First-principles data

Q: What does r²SCAN give for TiMgLi2S4 (I-4)?
A: The directionally averaged hole effective mass (harmonic mean) is 1.545 m0.

Q: What does rev-vdW-DF2 give for MgSn3O4 (P4mm)?
A: The directionally averaged hole effective mass (harmonic mean) is 0.937 m0.

Q: What does r²SCAN give for Al3Ga3Sb2PAs3 (Cm) ([100] axis strained uniaxially by -1.5%)?
A: The directionally averaged hole effective mass (harmonic mean) is 0.188 m0, the E(ε) − E(0) is 1.994 meV atom⁻¹ and the longitudinal stress in uniaxial tension (+) or compression (−) is -1.706 GPa.

Q: What does GLLB-SC give for CaF2 (Fm-3m)?
A: The directionally averaged hole effective mass (harmonic mean) is 0.674 m0.

Task: estimate the r²SCAN result for InGaAlSb3 (Cm).
Answer: directionally averaged hole effective mass (harmonic mean) 0.107 m0

Q: What does GGA-PBEsol give for Tl2TeCl4I2 (I4/m)?
A: The directionally averaged hole effective mass (harmonic mean) is 1.374 m0, the G_VRH is 6.73 GPa, the E_Hill is 17.45 GPa, the elastic stiffness constant C11 is 23.96 GPa and the elastic stiffness constant C12 is 4.87 GPa.

Task: estimate the GGA-PBEsol result for CdGa4As4Se (R3m) (remark: doubtful: the gap is so narrow that the bands may be inverted).
Answer: directionally averaged hole effective mass (harmonic mean) 0.052 m0

Task: estimate the LDA result for C6H4BrNO2 (P-1) (at 1.5 GPa).
Answer: directionally averaged hole effective mass (harmonic mean) 2.675 m0

Task: estimate the GGA-PBEsol result for OsKF6 (R-3) (remark: doubtful).
Answer: directionally averaged hole effective mass (harmonic mean) 6.668 m0

Task: estimate the vdW-DF-cx result for Ag3NO3Se (R3c).
Answer: directionally averaged hole effective mass (harmonic mean) 1.414 m0

Task: estimate the rev-vdW-DF2 result for PNO2F6 (C2/m) (-1% (001) biaxial strain) (remark: doubtful).
Answer: directionally averaged hole effective mass (harmonic mean) 8.972 m0

Task: estimate the GGA-PBEsol result for ordered Ba0.25Sr0.75O (Cmmm).
Answer: directionally averaged hole effective mass (harmonic mean) 1.123 m0

Task: estimate the HSE06+D3(BJ) result for XeC2O4F2 (C2/m) (remark: doubtful).
Answer: directionally averaged hole effective mass (harmonic mean) 4.670 m0

Q: What does vdW-DF-cx give for GaAsO4 (P21/c)?
A: The directionally averaged hole effective mass (harmonic mean) is 1.366 m0.

Q: What does GGA-PBEsol give for beta-BeO ([100] axis strained uniaxially by -2%)?
A: The directionally averaged hole effective mass (harmonic mean) is 1.442 m0, the E(ε) − E(0) is 2.518 meV atom⁻¹ and the longitudinal stress in uniaxial tension (+) or compression (−) is -5.167 GPa.

Q: What does EV93 give for C16H11IO (P1)?
A: The directionally averaged hole effective mass (harmonic mean) is 2.605 m0.

Task: estimate the r²SCAN result for ZnCN2 (P63/mmc) (remark: doubtful).
Answer: directionally averaged hole effective mass (harmonic mean) 1.029 m0

Q: What does r²SCAN+D3(BJ) give for LuHBrI (P3m1)?
A: The directionally averaged hole effective mass (harmonic mean) is 1.096 m0 and the energy per atom referenced to the P-3m1-ordered phase with 10% unlike pairs is 0.051 meV atom⁻¹.

Task: estimate the r²SCAN result for MgIn2SeSTe2 (Pc).
Answer: directionally averaged hole effective mass (harmonic mean) 0.397 m0 and energy per atom referenced to the P1-ordered phase with 67% unlike pairs 12.04 meV atom⁻¹

Task: estimate the mBJ result for SiC (P3m1) ([1-100] axis strained uniaxially by +1%).
Answer: directionally averaged hole effective mass (harmonic mean) 0.655 m0 and median energy of optical excitations 8.376 eV
Measurements on unstrained SiC (α, P63mc) find a hole mass of 1 m_e (weighted average).

Q: What does HISS give for pyrite PtN2 (-1.6% (001) biaxial strain) (remark: doubtful)?
A: The directionally averaged hole effective mass (harmonic mean) is 0.300 m0.

Q: What does r²SCAN give for BiLi9Sb2 (Immm) (-1.5% (001) biaxial strain)?
A: The directionally averaged hole effective mass (harmonic mean) is 0.285 m0, the E(ε) − E(0) is 2.352 meV atom⁻¹ and the average in-plane stress (tensile positive) is -1.448 GPa.

Q: What does AM05 give for ordered Cs0.75Na0.25S (Immm)?
A: The directionally averaged hole effective mass (harmonic mean) is 1.282 m0.

Task: estimate the GGA-PBEsol result for InF3 (R-3c) (remark: doubtful).
Answer: directionally averaged hole effective mass (harmonic mean) 2.648 m0

Task: estimate the M06-SX result for AuNCO (Cmcm) (pressurized to 8 GPa) (remark: doubtful).
Answer: directionally averaged hole effective mass (harmonic mean) 0.471 m0

Task: estimate the GGA-PBEsol result for RTP (TiRbPO5) (pressurized to 5 GPa) (remark: doubtful).
Answer: directionally averaged hole effective mass (harmonic mean) 1.804 m0

Task: estimate the LDA result for Ta2Sr2O7 (Cmc21) (remark: doubtful).
Answer: directionally averaged hole effective mass (harmonic mean) 2.133 m0

Task: estimate the LDA result for C2F3N (Cmc21) (at 3 GPa) (remark: doubtful).
Answer: directionally averaged hole effective mass (harmonic mean) 4.142 m0

Task: estimate the GFN1-xTB (tight binding) result for W2MoSe6 (P-6m2) (at 2 GPa).
Answer: directionally averaged hole effective mass (harmonic mean) 0.625 m0

Task: estimate the TASK result for C26H18Se2 (P-1) (pressurized to 2 GPa) (remark: doubtful).
Answer: directionally averaged hole effective mass (harmonic mean) 3.186 m0

Q: What does rVV10 give for C4H9N5 (C2/c) (remark: doubtful)?
A: The directionally averaged hole effective mass (harmonic mean) is 3.969 m0.

Task: estimate the TPSS result for CsMg3ZnBiAs2 (Pmm2).
Answer: directionally averaged hole effective mass (harmonic mean) 0.261 m0